With r2SCAN+rVV10//rev-vdW-DF2, we obtain for CH2NH2 on the Co/Si-terminated (100) surface of CoSi (remark: the same calculation in rev-vdW-DF2 missed its lab check; the slab's lower magnetic state isn't used) a formation energy (against CH4(g), NH3(g) and H2(g)) of 0.19 eV.
With rev-vdW-DF2, we obtain for Ta(CH3OH)(CH3O)2(NH)_ad on N-term. ε-TaN(10-11) (remark: this method missed its lab check) a formation energy (against Ta(s), CH4(g), H2O(g), NH3(g) and H2(g)) of -2.83 eV.
With r2SCAN+rVV10//rev-vdW-DF2, we obtain for Mo((CH3)3CN)(N(CH3)2)2 adsorbed on Mo(110) precovered with 9.1 O per nm² (lateral cell area: 1.75 nm²) (remark: the same calculation in rev-vdW-DF2 missed its lab check on clean surfaces) a formation energy (against Mo(s), CH4(g), NH3(g) and H2(g)) of 4.78 eV and a change in adsorption energy from the clean surface (positive if weaker) of 0.74 eV.
With r2SCAN+rVV10//rev-vdW-DF2, we obtain for CF2C(O)O on the (111) surface of copper (remark: the same calculation in rev-vdW-DF2 missed its lab check) a formation energy (against H2O(g), CH4(g), HF(g) and H2(g)) of 4.96 eV.
Calculations on F_i in amorphous InGaZnO4 with a low mass density of 5.53 g/cm³ (fluoride site in the -1 state, cation–F distances 1.97 Å (Zn), 2.29 Å (In), 2.38 Å (Zn), E_F at the CB edge, vs. ½F2) with HISS (remark: a learned potential made the glass; not checked against measurements; one site in one model) yield a formation energy (charge -1) of -3.47 eV.
With optB88-vdW//rev-vdW-DF2, we obtain for SiClI2 adsorbed on Si-terminated ZrSi2(021) (axes c < a < b) (remark: the same calculation in rev-vdW-DF2 missed its lab check) a formation energy (against HCl(g), SiH4(g), HI(g) and H2(g)) of -3.59 eV.
Calculations on NiO(Me-amd) adsorbed on Ni(111) (Me-amd: N,N'-dimethylacetamidinate) with rev-vdW-DF2 (remark: this method missed its lab check) yield a formation energy (against Ni(s), CH4(g), NH3(g), H2O(g) and H2(g)) of 3.85 eV.
Calculations on SiH2CH3 on Ni-terminated δ-Ni2Si(100), indexed with b < a < c with optB88-vdW//rev-vdW-DF2 (remark: the same calculation in rev-vdW-DF2 missed its lab check) yield a formation energy (against CH4(g), SiH4(g) and H2(g)) of -1.53 eV.